SrCu₂O₂ [I4₁/amd], ε_biax = +1% in the (001) plane | PET-OMat-S (machine-learned potential) | volume 15.2 Å³ per atom
Ca₂GdIr [Cmcm] | PBEsol | volume 28.4 Å³ per atom
Ag2CuIn2 [C2/m], +3% biaxial strain in the (010) plane | PBEsol | volume 18.6 Å³ per atom
RbTlZn2Sb2 [P-3m1] | r2SCAN | volume 31.4 Å³ per atom